Calculated properties

r2SCAN+rVV10 run on Pbcn-phase HfO2:Ca, 3.12% cation-site substitution, 1.56% compensating V_O and 3.12% uncompensated V_O on the O sublattice, zero external stress, random alloy modelled by one Hf31CaO61 SQS finished: effective coordination of Ca atoms = 5.0, mean bond length at Ca sites = 2.285 Å, effective coordination of Hf atoms = 5.6, mean bond length at Hf sites = 2.076 Å, effective coordination of O atoms = 2.9, mean bond length at O sites = 2.079 Å